Computed values

We ran optB88-vdW//rev-vdW-DF2 on the dissociation of adsorbed C2 into 2 C adatoms on Ru(0001) (remark: the same calculation in rev-vdW-DF2 missed its lab check) and found that its intrinsic activation energy of the surface step, from the adsorbed reactant is 1.16 eV.